At the r2SCAN meta-GGA level, ZnO (space group P6_3mc) (wurtzite structure, in uniaxial strain normal to (11-20), lateral lattice held) shows a true tensile stress (at 18% tensile strain) of 26.3 GPa.
According to harmonic transition-state theory on RPBE//rev-vdW-DF2, SiH3CH3* → SiH2CH3* + H* on Si-terminated C54-TiSi2(111) with preadsorbed N(CH3)2 at 3.7 nm⁻² (1.36 nm² cell) (remark: the barrier may be too high, as the path starts above the reactants' lowest state; the layer rearranges into a higher form than its reference, and a lower one may exist) has a log10 of the backward rate constant in s⁻¹ (300 °C, per site at unit coverages) of 7.4 and a log10 of the reaction probability per collision from the gas (300 °C, if the layer doesn't block it) of -16.0.